harmonic free energies on r²SCAN+rVV10//rev-vdW-DF2 run on HfSi(210) slab (bulk axes b < c < a) with a layer of H adatoms on its Si-terminated surface, slab area 1.07 × 10⁻¹⁴ cm² per cell (remark: not checked against measurements; rough, and ignores reactions) finished: equilibrium coverage (200 °C, under 10 Pa of H2) = 0.0 per nm², equilibrium coverage (300 °C, under 10 Pa of H2) = 0.0 per nm², equilibrium coverage (400 °C, under 10 Pa of H2) = 0.0 per nm²
r²SCAN+rVV10 run on Ir(111) surface carrying 5.2 adsorbed chlorine atoms per nm², with no termination before adsorption, periodic surface cell, 0.76 nm² in area (remark: from a provisional projection) finished: mean Cl-Ir ICOHP (added Cl bonded to 3 Ir, in an fcc hollow) = -1.64 eV, mean Cl-Ir bond order ICOBI (added Cl bonded to 3 Ir, in an fcc hollow) = 0.24
DFT (r2SCAN) run on amorphous In-Ga-Zn-O (In:Ga:Zn = 1:1:2), O atom (bonded to 1 In and 2 Zn; 2.15 Å from the defect) at an O vacancy (charge +2; the missing O was bonded to 2 In and 2 Zn; nearest metals In at 2.0 Å, Zn at 2.4 Å, In at 2.5 Å, Zn at 3.2 Å and Zn at 3.3 Å) (remark: such values missed their lab check; a learned potential made the glass; includes a lasting rearrangement of the glass) finished: quadrupole coupling C_Q of ¹⁷O = -3.45 MHz, field-gradient asymmetry η = 0.41
optB88-vdW//r²SCAN+rVV10 run on a-Al2O3 (7.2 OH/nm²), reaction Mo(cht)(CO)3 → Mo(cht)(CO)2* + CO (Mo(cht)(CO)3 = tricarbonyl(cycloheptatriene)molybdenum) at a full inhibitor layer of (dimethylamino)trimethylsilane (bound by SiMe3(NMe2) + H* → SiC3H9* + C2H7N; 2.7 per nm²), less one molecule per cell,, 1.11 nm² of surface per supercell (remark: not checked against measurements; an unconfirmed saddle; one patch of a glass that a learned potential made; the slab has a lower form) finished: transition-state energy (relative to the separated reactants) = 0.38 eV, activation barrier (from the adsorbed state) = 1.57 eV, shift of the transition-state energy by the inhibitor (inhibited less uninhibited surface, each at its best site) = 0.23 eV